PBE0-D3(BJ)//ωB97X-D3(BJ) run on dipolar dissociation (DD) channel e⁻ + Sb(NH₂)₂ → [NH₂]⁻ + [Sb(NH₂)]⁺ + e⁻ (gas phase) (remark: not checked against measurements) finished: 0 K thermochemical threshold energy = 9.38 eV
HSE06 on r²SCAN geometries run on amorphous InGaZnO4 (cooled at 3 K/ps), O atom (bonded to 2 Ga and 2 Zn; 2.79 Å from the defect) at an O vacancy holding one H (charge +1; as H on metal; the missing O was bonded to 2 In, 1 Ga and 1 Zn; nearest metals Ga at 1.6 Å, Zn at 2.0 Å, In at 2.2 Å, In at 2.6 Å and Zn at 3.3 Å) (remark: such values missed their lab check; a learned potential made the glass) finished: ¹⁷O NMR quadrupolar coupling parameter C_Q = 2.78 MHz
r²SCAN+rVV10//rev-vdW-DF2 run on the reaction Ir(CH2CHCH)* → Ir* + CH2CHCH* on Ir(211) (remark: this method puts whole depositions too far uphill) finished: energy change of the surface reaction, each species adsorbed on its own = 0.01 eV
HSE06 run on Zr-Pb-Sn compound Zr₅Pb₃Sn (P6₃/mcm), r2SCAN structure finished: product of bulk resistivity and electron mean free path for current along a, with constant mean free path = 32.4 ×10⁻¹⁶ Ω m², c-axis ρ₀λ figure of merit in the constant-mean-free-path approximation = 15.2 ×10⁻¹⁶ Ω m², ρλ product (constant mean free path, from the direction-averaged conductivity) = 23.6 ×10⁻¹⁶ Ω m²
r²SCAN molecular dynamics run on rearranged form of bare monoclinic HfO2(001), recoil ejection of Hf from the surface, kick along the outward normal to the Hf atom, which has 5 Hf-O bonds to the surface and lies 0.92 Å below the highest atom, 1.06 nm² cell at 0 K, one trajectory after a recoil of 15.09 eV (remark: may be off, as the trajectory didn't conserve energy well) finished: spin moment inside the atomic spheres of the hafnium at 136.87 fs = 0.00 μB, spin moment inside the atomic spheres of the hafnium at 174.1 fs = 0.00 μB, spin moment inside the atomic spheres of the hafnium at 217.67 fs = 0.00 μB
LAK on r²SCAN geometries run on amorphous In-Ga-Zn-O (In:Ga:Zn = 2:1:3), In atom (neighbours O at 2.09, 2.13, 2.15, 2.15 and 2.23 Å; nearest metal Zn at 3.01 Å; 4.16 Å from the defect) at an O vacancy (charge +1; the missing O was bonded to 2 In, 1 Ga and 1 Zn; nearest metals In at 2.4 Å, In at 2.4 Å, Zn at 2.5 Å, Ga at 2.7 Å and Ga at 3.2 Å) (remark: not checked against measurements; a learned potential made the glass; it may ionize in a larger cell; the isotropic part lacks core polarization; this form is never the stable one in HSE06) finished: isotropic ¹¹⁵In HFCC = 44.8 MHz, smallest-magnitude principal value of the ¹¹⁵In hyperfine tensor = 42.6 MHz, ¹¹⁵In hyperfine interaction along the principal axis of second-strongest coupling = 43.5 MHz, largest-magnitude principal value of the ¹¹⁵In hyperfine tensor = 48.2 MHz
rev-vdW-DF2 run on reaction Ti(cyclo[CCHCHCHCH])(N(CH3)2)3* → Ti(N(CH3)2)3* + cyclo[CCHCHCHCH]* on N/Ti-terminated TiN(100) (remark: this method missed its lab check; no saddle, and the path may rise further; the top lies below the separated reactants or products) finished: ΔE_max of the proposed path vs. adsorbed reactant = 0.83 eV
r²SCAN + transition-state theory run on H at an interstitial site in amorphous In-Ga-Zn oxide (In:Ga:Zn = 2:1:2 at. ratio), mean over samples (remark: a learned potential made the glass; the activation energy is too high, to judge by measurements) finished: Arrhenius E_a of defect diffusivity D, charge +1, 100–400 °C = 1.23 eV